First-principles data

ordered Ba0.5Sr0.25Ca0.25Se (space group P2/m), T = 300 K by r2SCAN+rVV10 => phonon thermal conductivity in the a direction inside one 100 nm grain 2.9 W m-1 K-1, b-axis κph within one 100 nm crystallite 3.3 W m-1 K-1, grain-interior phonon thermal conductivity parallel to c at 100 nm grain size 2.8 W m-1 K-1
NaCa3RuO6 (space group R-3c), at 600 K by r2SCAN => phonon thermal conductivity in the a direction inside one 100 nm grain 2.2 W m-1 K-1, b-axis κph within one 100 nm crystallite 2.2 W m-1 K-1, grain-interior phonon thermal conductivity parallel to c at 100 nm grain size 2.6 W m-1 K-1
CrSnSe3 (space group P21/m), at 300 K by r2SCAN+rVV10 (remark: metallic, and in good metals electrons carry most of the heat; the lattice part leaves out scattering by electrons, so may be too high) => phonon thermal conductivity in the a direction inside one 100 nm grain 2.4 W m-1 K-1, b-axis κph within one 100 nm crystallite 4.2 W m-1 K-1, grain-interior phonon thermal conductivity parallel to c at 100 nm grain size 0.38 W m-1 K-1
CuMg5O6 (space group C2/m), T = 300 K by r2SCAN => phonon thermal conductivity in the a direction inside one 100 nm grain 7.5 W m-1 K-1, b-axis κph within one 100 nm crystallite 8.3 W m-1 K-1, grain-interior phonon thermal conductivity parallel to c at 100 nm grain size 7.3 W m-1 K-1
molybdenum trichloride (space group P-31c), T = 300 K by r2SCAN+U+rVV10 => phonon thermal conductivity in the a direction inside one 100 nm grain 3.7 W m-1 K-1, b-axis κph within one 100 nm crystallite 3.7 W m-1 K-1, grain-interior phonon thermal conductivity parallel to c at 100 nm grain size 0.64 W m-1 K-1
Y2MgTe4 (space group C2/m), T = 600 K by r2SCAN+rVV10 => phonon thermal conductivity in the a direction inside one 100 nm grain 0.75 W m-1 K-1, b-axis κph within one 100 nm crystallite 1.2 W m-1 K-1, grain-interior phonon thermal conductivity parallel to c at 100 nm grain size 0.87 W m-1 K-1
Sr7H12Br2 (space group P-6), T = 300 K by r2SCAN => phonon thermal conductivity in the a direction inside one 100 nm grain 2.1 W m-1 K-1, b-axis κph within one 100 nm crystallite 2.1 W m-1 K-1, grain-interior phonon thermal conductivity parallel to c at 100 nm grain size 4.7 W m-1 K-1
SrHfTe3 (space group C2/m), T = 600 K by r2SCAN+rVV10 => phonon thermal conductivity in the a direction inside one 100 nm grain 0.93 W m-1 K-1, b-axis κph within one 100 nm crystallite 0.83 W m-1 K-1, grain-interior phonon thermal conductivity parallel to c at 100 nm grain size 0.61 W m-1 K-1
CrVAsO6 (space group P42nm), T = 300 K by r2SCAN+U => phonon thermal conductivity in the a direction inside one 100 nm grain 13 W m-1 K-1, b-axis κph within one 100 nm crystallite 13 W m-1 K-1, grain-interior phonon thermal conductivity parallel to c at 100 nm grain size 14 W m-1 K-1
Ag2MgSnTe4 (space group I-42m), T = 300 K by r2SCAN+rVV10 => phonon thermal conductivity in the a direction inside one 100 nm grain 0.79 W m-1 K-1, b-axis κph within one 100 nm crystallite 0.79 W m-1 K-1, grain-interior phonon thermal conductivity parallel to c at 100 nm grain size 0.56 W m-1 K-1
indium(III) chloride (space group C2/m), T = 300 K by r2SCAN+rVV10 => phonon thermal conductivity in the a direction inside one 100 nm grain 2.3 W m-1 K-1, b-axis κph within one 100 nm crystallite 2.2 W m-1 K-1, grain-interior phonon thermal conductivity parallel to c at 100 nm grain size 0.79 W m-1 K-1
TlPrTe2 (space group R-3m), at 300 K by r2SCAN+rVV10 => phonon thermal conductivity in the a direction inside one 100 nm grain 1.0 W m-1 K-1, b-axis κph within one 100 nm crystallite 1.0 W m-1 K-1, grain-interior phonon thermal conductivity parallel to c at 100 nm grain size 0.74 W m-1 K-1
MgNi3F8 (space group R-3m), at 600 K by r2SCAN+U+rVV10 => phonon thermal conductivity in the a direction inside one 100 nm grain 7.1 W m-1 K-1, b-axis κph within one 100 nm crystallite 7.1 W m-1 K-1, grain-interior phonon thermal conductivity parallel to c at 100 nm grain size 1.5 W m-1 K-1
alpha-Ba2ZrF8, T = 300 K by r2SCAN => phonon thermal conductivity in the a direction inside one 100 nm grain 0.79 W m-1 K-1, b-axis κph within one 100 nm crystallite 1.3 W m-1 K-1, grain-interior phonon thermal conductivity parallel to c at 100 nm grain size 1.2 W m-1 K-1
Mo(PO4)F (space group C2/m), at 300 K by r2SCAN+U => phonon thermal conductivity in the a direction inside one 100 nm grain 3.4 W m-1 K-1, b-axis κph within one 100 nm crystallite 5.7 W m-1 K-1, grain-interior phonon thermal conductivity parallel to c at 100 nm grain size 3.0 W m-1 K-1
ZrMoO4 (space group C2/m), at 600 K by r2SCAN+U => phonon thermal conductivity in the a direction inside one 100 nm grain 5.5 W m-1 K-1, b-axis κph within one 100 nm crystallite 5.7 W m-1 K-1, grain-interior phonon thermal conductivity parallel to c at 100 nm grain size 9.9 W m-1 K-1
CaZn2WN4 (space group Pmn21), T = 300 K by r2SCAN => phonon thermal conductivity in the a direction inside one 100 nm grain 6.4 W m-1 K-1, b-axis κph within one 100 nm crystallite 4.1 W m-1 K-1, grain-interior phonon thermal conductivity parallel to c at 100 nm grain size 5.7 W m-1 K-1
ZnMnWO6 (space group P42nm), T = 600 K by r2SCAN+U => phonon thermal conductivity in the a direction inside one 100 nm grain 3.2 W m-1 K-1, b-axis κph within one 100 nm crystallite 3.2 W m-1 K-1, grain-interior phonon thermal conductivity parallel to c at 100 nm grain size 2.5 W m-1 K-1
Co2FeF6 (space group P42/mnm), T = 300 K by r2SCAN+U => phonon thermal conductivity in the a direction inside one 100 nm grain 5.7 W m-1 K-1, b-axis κph within one 100 nm crystallite 5.7 W m-1 K-1, grain-interior phonon thermal conductivity parallel to c at 100 nm grain size 7.8 W m-1 K-1
ordered Mg0.5Zn0.5Se0.5S0.5 (space group P3m1), T = 300 K by r2SCAN => phonon thermal conductivity in the a direction inside one 100 nm grain 6.5 W m-1 K-1, b-axis κph within one 100 nm crystallite 6.5 W m-1 K-1, grain-interior phonon thermal conductivity parallel to c at 100 nm grain size 5.7 W m-1 K-1
K4CdP2 (space group R-3m), T = 300 K by r2SCAN+rVV10 => phonon thermal conductivity in the a direction inside one 100 nm grain 1.2 W m-1 K-1, b-axis κph within one 100 nm crystallite 1.2 W m-1 K-1, grain-interior phonon thermal conductivity parallel to c at 100 nm grain size 1.0 W m-1 K-1
hexagonal Gd2O2S (space group P-3m1), at 600 K by r2SCAN => phonon thermal conductivity in the a direction inside one 100 nm grain 5.2 W m-1 K-1, b-axis κph within one 100 nm crystallite 5.2 W m-1 K-1, grain-interior phonon thermal conductivity parallel to c at 100 nm grain size 2.9 W m-1 K-1
MgAlCrO4 (space group Imma), at 600 K by r2SCAN+U => phonon thermal conductivity in the a direction inside one 100 nm grain 11 W m-1 K-1, b-axis κph within one 100 nm crystallite 11 W m-1 K-1, grain-interior phonon thermal conductivity parallel to c at 100 nm grain size 11 W m-1 K-1
Sr2YMnS5 (space group Cmc21), T = 600 K by r2SCAN => phonon thermal conductivity in the a direction inside one 100 nm grain 1.2 W m-1 K-1, b-axis κph within one 100 nm crystallite 0.43 W m-1 K-1, grain-interior phonon thermal conductivity parallel to c at 100 nm grain size 0.54 W m-1 K-1
ZnNiSnO4 (space group Imma), T = 300 K by r2SCAN+U => phonon thermal conductivity in the a direction inside one 100 nm grain 8.2 W m-1 K-1, b-axis κph within one 100 nm crystallite 12 W m-1 K-1, grain-interior phonon thermal conductivity parallel to c at 100 nm grain size 8.5 W m-1 K-1
CoIn2SnO6 (space group R3), T = 300 K by r2SCAN+U => phonon thermal conductivity in the a direction inside one 100 nm grain 5.4 W m-1 K-1, b-axis κph within one 100 nm crystallite 5.4 W m-1 K-1, grain-interior phonon thermal conductivity parallel to c at 100 nm grain size 5.0 W m-1 K-1
BiAlCrO6 (space group P42nm), T = 300 K by r2SCAN => phonon thermal conductivity in the a direction inside one 100 nm grain 6.2 W m-1 K-1, b-axis κph within one 100 nm crystallite 6.2 W m-1 K-1, grain-interior phonon thermal conductivity parallel to c at 100 nm grain size 5.0 W m-1 K-1
MgMnGe2O6 (space group C2/c), T = 600 K by r2SCAN+U => phonon thermal conductivity in the a direction inside one 100 nm grain 2.8 W m-1 K-1, b-axis κph within one 100 nm crystallite 2.3 W m-1 K-1, grain-interior phonon thermal conductivity parallel to c at 100 nm grain size 3.9 W m-1 K-1
BeIn2S4 (space group I-42m), at 300 K by r2SCAN => phonon thermal conductivity in the a direction inside one 100 nm grain 4.3 W m-1 K-1, b-axis κph within one 100 nm crystallite 4.3 W m-1 K-1, grain-interior phonon thermal conductivity parallel to c at 100 nm grain size 4.1 W m-1 K-1
ordered W0.25Mo0.75Te0.5S1.5 (space group P-6m2), T = 300 K by r2SCAN+rVV10 (remark: metallic, and in good metals electrons carry most of the heat; the lattice part leaves out scattering by electrons, so may be too high) => phonon thermal conductivity in the a direction inside one 100 nm grain 30 W m-1 K-1, b-axis κph within one 100 nm crystallite 30 W m-1 K-1, grain-interior phonon thermal conductivity parallel to c at 100 nm grain size 0.29 W m-1 K-1
ZrVO4 (space group C2/m), T = 300 K by r2SCAN+U => phonon thermal conductivity in the a direction inside one 100 nm grain 4.3 W m-1 K-1, b-axis κph within one 100 nm crystallite 5.3 W m-1 K-1, grain-interior phonon thermal conductivity parallel to c at 100 nm grain size 3.6 W m-1 K-1
Sb3O4Cl (space group P2/c), T = 300 K by r2SCAN => phonon thermal conductivity in the a direction inside one 100 nm grain 0.79 W m-1 K-1, b-axis κph within one 100 nm crystallite 0.73 W m-1 K-1, grain-interior phonon thermal conductivity parallel to c at 100 nm grain size 1.8 W m-1 K-1